Computed values

Crystal	Method	Remark	Surface reaction energy ΔE, each adsorbate in its own cell [eV]
H-transfer step from adsorbed SiHF3 to the Ru(0001) surface, SiHF3* → SiF3* + H*	r2SCAN+rVV10//rev-vdW-DF2	not checked against measurements	-1.71